Na5VO4F2 in P21 was studied in r2SCAN meta-GGA, where its computed band gap equals 4.35 eV. KLaTiO4 in P21/m was studied in r2SCAN meta-GGA, where its magnetic moment per atom equals 0.00 μ_B/atom. Within DFT (PBE), Y3Cu5Be2Si5 in Imm2 is found to have a formation energy from the elements of -0.52 eV/atom. Within r²SCANh, KTaTeO6 in P-4m2 (no spin) is found to have a formation energy from the elements of -2.10 eV/atom.